First-principles data

compound & space group & method & result \\
\hline
CsCuHgS2 & P2/c & r2SCAN+rVV10 & electron effective mass along an axis tilted 3 degrees from [10−1] 0.40 m_0; me*[010] 0.85 m_0; electron effective mass along an axis tilted 8 degrees from [101] 1.2 m_0 \\
KCuF5 & Immm & r2SCAN & electron effective mass me* along the a direction 0.28 m_0; electron effective mass along c 21 m_0; me*[010] 37 m_0 \\
InSbO3 & R3m & r2SCAN & conduction-band effective mass parallel to the ab plane 0.45 m_0; electron effective mass along c 0.60 m_0 \\
NdSmGeI2 & P3m1 & r2SCAN+rVV10 & conduction-band effective mass parallel to the ab plane 0.21 m_0; electron effective mass along c 1.2 m_0 \\
Cs2Gd2Se3S & P3m1 & r2SCAN+rVV10 & conduction-band effective mass parallel to the ab plane 0.55 m_0; electron effective mass along c 0.62 m_0 \\
CsCuTc2O8 & P-3 & r2SCAN & conduction-band effective mass parallel to the ab plane 2.4 m_0; electron effective mass along c 3.4 m_0 \\
CuTiPSe5 & P-1 & r2SCAN+rVV10 & electron effective mass me* along the a direction 0.62 m_0; electron effective mass m* along a direction tilted 12° from the reciprocal axis b* 2.5 m_0 \\
HoErAg2Se4 & Cmm2 & r2SCAN & electron effective mass me* along the a direction 0.42 m_0; electron effective mass along c 0.47 m_0; me*[010] 0.48 m_0 \\
K3Sc2NpS6 & C2/m & r2SCAN & effective electron mass at 6° to the a direction 0.70 m_0; me*[010] 0.80 m_0; me* at 6° from the ab-plane normal 1.1 m_0 \\
RaZn2P2 & I4/mmm & r2SCAN & conduction-band effective mass parallel to the ab plane 0.20 m_0; electron effective mass along c 1.1 m_0 \\
α-UO2(OH)2 & - & r2SCAN+rVV10 & electron effective mass along c 2.9 m_0; electron effective mass me* along the a direction 3.0 m_0 \\
PbCoBr4 & Cmcm & r2SCAN+U+rVV10 & electron effective mass along c 9.1 m_0; me*[010] 16 m_0; electron effective mass me* along the a direction 21 m_0 \\
NiP2TeO8 & P-1 & r2SCAN+U & conduction-band effective mass along the [1−10] axis 4.8 m_0 \\
C12H24CdN10O10 & P-1 & r2SCAN+rVV10 & electron effective mass m* along a direction tilted 5° from the reciprocal axis a* 7.1 m_0; me* at 3° from b 26 m_0 \\
SbXeF7 & P21/c & r2SCAN+rVV10 & me*[010] 1.9 m_0; electron effective mass at 5° from the c axis 2.7 m_0; electron effective mass m* along a direction tilted 5° from the reciprocal axis a* 4.0 m_0 \\
Li2Pt(OH)6 & P-3 & r2SCAN+rVV10 & conduction-band effective mass parallel to the ab plane 1.8 m_0; electron effective mass along c 1.1 m_0 \\
Cu2CoO3 & Pmmn & r2SCAN+U & electron effective mass me* along the a direction 1.6 m_0; me*[010] 5.5 m_0; electron effective mass along c 48 m_0 \\
Rb2WBr4Cl2 & C2/m & r2SCAN+U+rVV10 & electron effective mass at 2° from the c axis 2.2 m_0; electron effective mass m* along a direction tilted 2° from the reciprocal axis a* 6.9 m_0; me*[010] 19 m_0 \\
K2ZnSiTe4 & I-42m & r2SCAN+rVV10 & conduction-band effective mass parallel to the ab plane 0.35 m_0; electron effective mass along c 0.33 m_0 \\
BiRhO3 & Cmcm & r2SCAN & electron effective mass me* along the a direction 0.58 m_0; me*[010] 0.74 m_0; electron effective mass along c 0.85 m_0 \\
YTaPd2Sn2 & Pmn21 & r2SCAN & electron effective mass along c 0.44 m_0; electron effective mass me* along the a direction 0.67 m_0; me*[010] 1.2 m_0 \\
FrPdF5 & Imma & r2SCAN & electron effective mass me* along the a direction 0.52 m_0; electron effective mass along c 12 m_0; me*[010] 28 m_0 \\
K2CaCeO4 & P2/m & r2SCAN & me*[010] 10 m_0 \\
MnPaSeS2 & P21/m & r2SCAN & me*[010] 6.2 m_0; electron effective mass along c 21 m_0 \\